First-principles data

With PBEsol (partly with r²SCAN force constants) + T-matrix and Boltzmann transport, we obtain for C-site Cu in 4H-SiC in P6$_{3}$mc (polytype 4H, quasicubic carbon site, charge-neutral with 3 unpaired electrons, 1×10^20 defects per cm³, mean over all directions) (remark: the same calculation in r2SCAN missed its lab check; leaves out scattering by the defect's spin or reorientation; from a small supercell, whose images affect the defect strongly) a lattice thermal conductivity κ$_{L}$ at 300 K in the mass-only approximation for defect scattering of 209 W/(m K) and a lattice thermal conductivity κ$_{L}$ at 300 K including only the force-constant perturbation of the defect of 207 W/(m K).